{"compound": "Mg2TiSn2Se8", "space_group": "#19", "method": "r²SCAN", "mean atomic volume [Å³ per atom]": 25.5}
{"compound": "Rb4Ta5W10N20", "space_group": "#38", "method": "r²SCAN", "mean atomic volume [Å³ per atom]": 12.0}
{"compound": "Hf4CN2", "space_group": "#12", "method": "r²SCAN", "mean atomic volume [Å³ per atom]": 13.6}
{"compound": "Pb16HTe16", "space_group": "I4mm", "system": "no spin", "method": "r²SCAN", "mean atomic volume [Å³ per atom]": 34.3}